First-principles data

With r²SCAN+rVV10, we obtain for a parallel bilayer of MoSi2N4 sliding from AbBcBbA BcCaCcB to AbBcBbA CaAbAaC stacking (at +2% biaxial strain, sites lettered from the bottom, anions in capitals) (remark: not checked against measurements) an energy of a shear domain wall (Frenkel-Kontorova model) of 1.704 eV/nm, an energy of a tensile domain wall (Frenkel-Kontorova model) of 2.785 eV/nm and a width of a tensile domain wall (Frenkel-Kontorova model) of 10.90 nm.